Simulation summary

1. SiO2 on polar 4H-SiC surfaces, added Sb atom (bonded to 3 C at 2.14 to 2.19 Å; 0.3 Å into the 4H-SiC from the interface at the Si face (0001) of 4H-SiC) at a Si dangling bond (backed by three C) with Sb in place of the Si (charge 0; 0.3 Å into the 4H-SiC from the interface at the Si face (0001) of 4H-SiC) in a stack: r2SCAN ΔSCF on HSE06 geometries (remark: atoms' shifts narrowly missed their lab check; one small model of the interface) difference of the Sb 3d binding energy from that of gaseous SbH3 (the solid's counted from the valence band maximum of 4H-SiC, and the gas's from the vacuum level) -8.11 eV